DFT results

CsIn2NbTe4 (cesium indium niobium telluride) (space group I-42m) | PBEsol+DMFT | calculated band gap: 1.2 eV
AlGa4P4Sb (space group Imm2), -1% (001) biaxial strain | MACE-MPA-0 (machine-learned potential) | volume: 22 Å³ per atom
PNSe (space group P3_2) | SevenNet-l3i5 (machine-learned potential) | shear modulus (Hill average): 17.33 GPa | Young's modulus (Hill average): 44.80 GPa | elastic constant C11: 55.07 GPa | elastic constant C12: 24.20 GPa | elastic constant C13: 24.38 GPa | elastic constant C33: 70.05 GPa
Ba2TiMnO6 (barium titanium manganese oxide) (space group Fm-3m) | r2SCAN+rVV10 (remark: not the ground state) | net moment: 0.3 μB per atom
PdGa intermetallic (space group Pm-3m) | r²SCAN | density: 10.03 g/cm³ | mean distance to the nearest neighbour: 2.665 Å | lattice constant a: 3.078 Å | mean distance from the Ga site to its 8 nearest neighbours: 2.665 Å
TaPdTe3S (space group Cm), on the lattice of PtPdTe3S | rVV10 (remark: without LO-TO splitting) | top optical phonon: 258 cm⁻¹
InBi2S4Cl (space group C2/m) | HSE | calculated band gap: 2.4 eV
AlLaSn intermetallic (space group P4/nmm) | GGA-PBEsol (remark: without LO-TO splitting) | top optical phonon: 242 cm⁻¹
LiTlI2 (space group Cmcm) | HSE | mean electron mass: 0.42 electron masses
Nb2PdSi2 (niobium palladium silicide) (space group Immm), +0.75% strain applied along the [100] axis | r²SCAN | longest distance from Nb to its first shell of neighbours: 3.322 Å | mean transverse strain: -0.238 %
VW intermetallic (space group Amm2) | HSEsol (remark: doubtful) | density of states within about 0.2 eV of the Fermi level: 0.875 states/eV per atom
AlGaO2Cl2 (space group Pmm2) | optB88-vdW | calculated band gap: 4.0 eV
Hg4SSe3 (space group P-4m2) | r²SCAN | volume: 29 Å³ per atom
VAgBaNaSe4 (space group I-4) | PBEsol+SOC | net moment: 0.1 μB per atom
Sr2MgZn intermetallic (space group P4mm) | GGA-PBEsol | bulk modulus: 22 GPa
Ba2FeTaO6 (barium iron tantalum oxide) (space group Fm-3m) | r2SCAN+rVV10 (remark: not the ground state) | net moment: 0.5 μB per atom